DFT results

1. diffusion of the interstitial H along the Σ3 (112)[1-10] symmetric tilt grain boundary in CsCl-type RuAl: RPBE (remark: not checked against measurements) segregation energy from the same defect in bulk RuAl (negative if bound) -0.30 eV